First-principles data

At the r2SCAN meta-GGA level, NiFeTe3 (P-6c2) shows a Ni-3d N(EF) per eV per Ni atom of 0.53, a Fe-3d N(EF) per eV per Fe atom of 0.97, a Te-5s N(EF) per eV per Te atom of 0.021 and a Te-5p N(EF) per eV per Te atom of 0.49.
According to r²SCAN+rVV10, HfCl3 (P63/mcm) has a ħω_p (intraband, unscreened) of 2.93 eV, a smallest principal Drude plasma energy ħω_p of 0.34 eV, a first (lowest) plasmon energy of 2.57 eV, an interband transition threshold of 0.52 eV, a width of the transparent region above the plasmon frequency of 2.95 eV and a solar absorptance of an opaque sample of 68 %.
According to r2SCAN meta-GGA, Ca5Pt2Ag2 (Cmce) has a spectral width of the indefinite-permittivity range of 0.00 eV and a mean imaginary dielectric constant ε₂ due to interband transitions at wavelengths of 800 to 2500 nm of 33.
According to r²SCAN shifted to the HSE06 gap, Li2HoIO6 (R-3) has a refractive index in the long-wavelength limit of 1.81, an ε∞ of 3.29, a RI at 589 nm of 1.84, an optical birefringence (λ → ∞) of 0.021, a birefringence (λ = 589 nm) of 0.022 and an Abbe's number of 48.